One Cl2 molecule in amorphous phase of SiO2 (energetically preferred site in one glass model, centered 3 Å from the nearest atom of the unperturbed network, closest approach Cl–O at 2.80 Å, guest at rest) was studied in r²SCAN+rVV10 (remark: a learned potential made the glass), where its molecular Bader charge equals 0.00 e, its length of the intramolecular bond (r_intra) equals 1.980 Å, its largest shift in position of a host atom equals 0.09 Å and its glass strain energy equals 0.04 eV.

One NH3 molecule in a-SiCN:H (39 at.% H, Si36N22C28H54) (in one cell's bottleneck (nearest atom of the empty glass 1.84 Å from its center), at the TS, where the tightest contact is H···H at 1.97 Å) was studied in r²SCAN+rVV10 (remark: the glass is a bond-switching model), where its molecular Bader charge equals 0.01 e, its longest intramolecular bond length equals 1.020 Å, its largest shift in position of a host atom equals 1.13 Å and its glass strain energy equals 0.21 eV.

Within r²SCAN+rVV10, one CH4 molecule in SiCO glass without hydrogen (carbon content 9 at.%, represented by Si42C10O64) (transition state at a single cell's bottleneck: centre to nearest atom of the empty glass 2.44 Å, ring composition 9 Si and 9 O, shortest guest–glass separation H···O 2.21 Å) (remark: the glass is a bond-switching model) is found to have a molecular Bader charge of 0.02 e, a longest intramolecular bond length of 1.088 Å, a largest shift in position of a host atom of 0.27 Å and a glass strain energy of 0.27 eV.

Within r²SCAN+rVV10, one H2O molecule in organosilicate glass (SiCOH) with CH2 as a quarter of its bridges (modelled as Si32C16O48H32) (at one cell's lowest site, centred 2.35 Å from the nearest atom of the undisturbed glass, closest contact H to O 2.20 Å, at rest) (remark: the glass is a bond-switching model) is found to have a molecular Bader charge of 0.00 e, a longest intramolecular bond length of 0.969 Å, a largest shift in position of a host atom of 0.10 Å and a glass strain energy of 0.04 eV.

One N2 molecule in amorphous silicon oxyfluoride (SiOF) whose F atomic fraction is 7% (represented by Si36F8O68) (energetically preferred site in one glass model, centered 3.18 Å from the nearest atom of the unperturbed network, closest approach N–O at 3.00 Å, guest at rest) was studied in r²SCAN+rVV10 (remark: the glass is a bond-switching model), where its molecular Bader charge equals 0.00 e, its length of the intramolecular bond (r_intra) equals 1.112 Å, its largest shift in position of a host atom equals 0.06 Å and its glass strain energy equals 0.01 eV.

Within r²SCAN+rVV10, one HF molecule in hydrogenated amorphous silicon nitride (a-SiN:H, 20 at.% H, Si44N62H26 supercell) (energetically preferred site in one glass model, centered 2.1 Å from the nearest atom of the unperturbed network, closest approach H–N at 1.70 Å, guest at rest) (remark: the glass is a bond-switching model; for the intact gas, which may also react with the glass) is found to have a molecular Bader charge of -0.08 e, a length of the intramolecular bond (r_intra) of 0.977 Å, a largest shift in position of a host atom of 0.19 Å and a glass strain energy of 0.10 eV.

Within r²SCAN+rVV10, one H2 molecule in porous organosilicate glass (SiCOH) with two methyl groups to three Si (modelled as Si27C18O45H54) (at one cell's bottleneck, centred 2.56 Å from the nearest atom of the undisturbed glass, closest contact H to H 2.64 Å, at the transition state) (remark: the glass is a bond-switching model) is found to have a molecular Bader charge of 0.00 e, a length of the intramolecular bond (r_intra) of 0.745 Å, a largest shift in position of a host atom of 0.19 Å and a glass strain energy of 0.00 eV.

Within r²SCAN+rVV10, one H2 molecule in amorphous phase of Nb2O5 (energetically preferred site in one glass model, centered 2.46 Å from the nearest atom of the unperturbed network, closest approach H–Nb at 2.46 Å, guest at rest) (remark: a learned potential made the glass) is found to have a molecular Bader charge of 0.02 e, a length of the intramolecular bond (r_intra) of 0.754 Å, a largest shift in position of a host atom of 0.14 Å and a glass strain energy of 0.04 eV.

Within r²SCAN+rVV10, one CO2 molecule in borophosphosilicate glass (BPSG) with 3 B and 2 P atoms per 14 Si atoms (Si28B6P4O75 cell) (energetically preferred site in one glass model, centered 2.88 Å from the nearest atom of the unperturbed network, closest approach O–B at 2.71 Å, guest at rest) (remark: the glass is a bond-switching model) is found to have a molecular Bader charge of -0.01 e, a longest intramolecular bond length of 1.170 Å, a largest shift in position of a host atom of 0.18 Å and a glass strain energy of 0.06 eV.

Within r²SCAN+rVV10, one H2 molecule in amorphous Si2N2O (at one cell's lowest site, centred 2.46 Å from the nearest atom of the undisturbed glass, closest contact H to O 2.21 Å, at rest) (remark: a learned potential made the glass) is found to have a molecular Bader charge of 0.00 e, a length of the intramolecular bond (r_intra) of 0.747 Å, a largest shift in position of a host atom of 0.05 Å and a glass strain energy of 0.02 eV.

One NO molecule in amorphous phase of Si4O5N2 (at one cell's bottleneck, in a ring of 6 Si, 1 N and 5 O atoms, centred 1.97 Å from the nearest atom of the undisturbed glass, closest contact N to O 2.33 Å, at the transition state) was studied in r²SCAN+rVV10 (remark: a learned potential made the glass; the search can miss sites where the gas takes an electron or reacts), where its molecular Bader charge equals -0.08 e, its proportion of the isolated molecule's spin that remains localised on it equals 0.96, its length of the intramolecular bond (r_intra) equals 1.174 Å, its largest shift in position of a host atom equals 0.51 Å and its glass strain energy equals 0.55 eV.

Within r²SCAN+rVV10, one H2 molecule in amorphous phase of TiO2 (transition state at a single cell's bottleneck: centre to nearest atom of the empty glass 1.83 Å, ring composition 5 Ti and 5 O, shortest guest–glass separation H···O 1.97 Å) (remark: a learned potential made the glass; for the intact gas, which may also react with the glass) is found to have a molecular Bader charge of -0.03 e, a length of the intramolecular bond (r_intra) of 0.737 Å, a largest shift in position of a host atom of 0.37 Å and a glass strain energy of 0.49 eV.

One H2O molecule in SiO2 (amorphous, Si:OH = 6:1, model formula Si36O75H6) (transition state at a single cell's bottleneck: centre to nearest atom of the empty glass 2.25 Å, ring composition 7 Si and 7 O, shortest guest–glass separation H···O 1.62 Å) was studied in r²SCAN+rVV10 (remark: the glass is a bond-switching model; a lower path may be missing), where its molecular Bader charge equals -0.02 e, its longest intramolecular bond length equals 0.974 Å, its largest shift in position of a host atom equals 1.70 Å and its glass strain energy equals 0.77 eV.

One CH4 molecule in hydrogenated amorphous carbon (a-C:H) with 36% H (modelled as C96H54) (at one cell's lowest site, centred 2.8 Å from the nearest atom of the undisturbed glass, closest contact H to H 2.33 Å, at rest) was studied in r²SCAN+rVV10 (remark: the glass is a bond-switching model), where its molecular Bader charge equals -0.02 e, its longest intramolecular bond length equals 1.095 Å, its largest shift in position of a host atom equals 0.01 Å and its glass strain energy equals 0.00 eV.

Within r²SCAN+rVV10, one CH4 molecule in amorphous SiC:H dielectric whose H atomic fraction is 42% (represented by Si40C44H60) (at one cell's bottleneck, in a ring of 9 Si and 9 C atoms, centred 1.53 Å from the nearest atom of the undisturbed glass, closest contact H to H 1.67 Å, at the transition state) (remark: the glass is a bond-switching model) is found to have a molecular Bader charge of -0.01 e, a longest intramolecular bond length of 1.091 Å, a largest shift in position of a host atom of 1.29 Å and a glass strain energy of 1.35 eV.

One NO molecule in organosilicate glass (SiCOH) with one methyl group to three Si (modelled as Si30C10O55H30) (at one cell's bottleneck, in a ring of 12 Si and 12 O atoms, centred 1.24 Å from the nearest atom of the undisturbed glass, closest contact O to H 2.21 Å, at the transition state) was studied in r²SCAN+rVV10 (remark: the glass is a bond-switching model; the search can miss sites where the gas takes an electron or reacts; the top is approximate, as no saddle converged), where its molecular Bader charge equals -0.03 e, its proportion of the isolated molecule's spin that remains localised on it equals 0.97, its length of the intramolecular bond (r_intra) equals 1.167 Å, its largest shift in position of a host atom equals 1.43 Å and its glass strain energy equals 0.38 eV.